compound, symmetry, case, functional, remark, result
YRu3B2, P6/mmm, r2SCAN lattice parameters and atomic positions, HSE06 + Boltzmann transport with a constant mean free path, the same calculation in r2SCAN missed its lab check, 1/(e·abs(mean RH)) at 295 K 4.72 ×10²² cm⁻³; Hall mobility per nanometre of carrier mean free path (T = 295 K) 1.26 cm² V⁻¹ s⁻¹
alpha-quartz silicon(IV) oxide, P3_221, "O–H defect pair (O_{i}–H_{i}), charge -1, C1 symmetry, local vibrational mode: the only one, mainly a stretch of O-H", RPBE at r2SCAN's lattice, -, harmonic vibrational wavenumber 3768 cm-1
β-trisilicon tetranitride, -, "O–C defect pair (O_{i}–C_{N}), q = +1, N site (3 × Si, 1.73 Å)", DFT (r2SCAN), -, average Bader charge of 2 N atoms 3.0 Å from the defect center -2.30 e; average Bader charge of 2 N atoms 3.1 Å from the defect center -2.31 e; net Bader charge of one nitrogen atom located 3.2 Å from the centre of the defect -2.32 e; average Bader charge of 2 Si atoms 3.3 Å from the defect center 3.08 e
one Ti atom on free-standing monolayer h-BN with a six-atom hole (one ring), -, -, HSE06+rVV10 on r2SCAN+rVV10 geometries, the same calculation in r2SCAN+rVV10 missed its lab check, "binding energy at the most stable site, relative to the free atom (positive = bound) 6.48 eV; most favourable site energy, adatom on the perfect sheet taken as zero -5.78 eV"
amorphous 1:1:2 indium-gallium-zinc oxide, -, O atom (of those within 4 Å) whose 1s level changes most at an O vacancy holding one H (charge -1; with two electrons trapped on metals), LAK ΔSCF on r2SCAN geometries, "not checked against measurements; a learned potential made the glass; without the cell's charged background, about 0.2 eV higher per unit of positive charge; most sites may ionize in a larger cell; most sites include a lasting rearrangement of the glass; most sites are probably less stable than at charge +1", "O 1s BE shift vs. the defect-free film's O mean (average of 13 sites) -0.24 eV; O 1s chemical shift with respect to the average O 1s binding energy in the defect-free film, lowest of 13 sites -1.41 eV; ΔBE(O 1s) relative to the O mean in the defect-free film (max of 13 sites) 0.68 eV"
AlB2-type BaGa2, P6/mmm, -, r2SCAN + Boltzmann transport with electron-phonon scattering, this method missed its lab check on Hall coefficients for a constant mean free path; so anisotropic that a polycrystal's value can lie far from the mean; the functionals disagree on the Hall coefficient's sign, "ordinary RH (B ∥ a, B → 0, 295 K) -15.3 ×10⁻¹⁰ m³/C; low-field ordinary Hall coeff. (295 K, B ∥ c, n-type negative) 22.7 ×10⁻¹⁰ m³/C; orientationally averaged weak-field ordinary Hall coefficient at 295 K -2.61 ×10⁻¹⁰ m³/C; lattice-scattering-limited Hall mobility at 295 K based on averages over directions 3.1 cm² V⁻¹ s⁻¹"
amorphous TiO2 with 4.1 OH/nm², -, "HfCl4 adsorbed on a full inhibitor layer of acetylacetone (enol) (bound by Hacac + OH* → C5H7O2* + H2O; 2.0 per nm²), 1.46 nm² periodic slab, gas held at 10 Pa", transition-state theory on r2SCAN+rVV10, not checked against measurements; one patch of a glass that a learned potential made; with estimated vibrations, "common logarithm of the fraction of sites occupied by the intact molecule at equilibrium at 250 °C, disregarding reactions 0.0"
the gas-phase dissociative ionization e⁻ + Ni(CO)3(NH3) → Ni(CO)3 + NH3⁺ + 2 e⁻, -, -, r2SCAN-D4//ωB97X-D3(BJ), not checked against measurements, thermodynamic energy threshold E_thr at 0 K 10.73 eV
cyclo[CH(SiCl3)CHCHCHCH]/NiSi2(111) adsorption system (Si-terminated surface), -, -, detailed balance with unit sticking on optB88-vdW//rev-vdW-DF2, the same calculation in rev-vdW-DF2 missed its lab check on binding energies, "desorption rate constant at 200 °C, log10(k/s⁻¹) 3.0; desorption rate constant at 300 °C, log10(k/s⁻¹) 5.8; desorption rate constant at 400 °C, log10(k/s⁻¹) 7.7"
amorphous 1:2:1 indium-gallium-zinc oxide, -, "O atom (bonded to 2 In, 1 Ga and 1 Zn; 2.95 Å from the defect) at interstitial H (charge -1; as H on metal; nearest metals Zn at 1.7 Å, Ga at 1.9 Å, Zn at 2.6 Å, Ga at 2.9 Å and In at 3.0 Å)", HSE06 on r2SCAN geometries, such values missed their lab check; a learned potential made the glass; usually not the lowest form at this charge; includes a lasting rearrangement of the glass, electric quadrupole coupling constant C_Q of the O-17 nucleus 3.04 MHz
cuprite red copper oxide, -, "interstitial H atom (H_{i}), minimum-energy configuration at every charge state", HSEsol, the supercell may bias an open shell's anisotropy; not checked against measurements, lowest principal elastic dipole moment at charge 0 (positive sign: defect expands the lattice) 1.1 eV; intermediate eigenvalue of the elastic dipole tensor in charge state 0 (positive for lattice expansion) 1.1 eV; largest eigenvalue of the defect force-dipole tensor at charge 0 (positive when the defect expands the lattice) 2.9 eV
amorphous 3:2:1 indium-gallium-zinc oxide, -, "12 non-hydroxyl O atoms (those within 4 Å of the defect) at interstitial H (charge +1; as a hydroxyl; nearest metals Ga at 2.4 Å, Ga at 2.7 Å, In at 2.8 Å, Ga at 3.1 Å and Ga at 3.4 Å)", DFT (r2SCAN), "not checked against measurements; a learned potential made the glass; without the cell's charged background, about 0.2 eV higher per unit of positive charge", "average O 1s XPS binding-energy shift (initial-state approximation, referenced to the same atoms without the defect) 0.13 eV"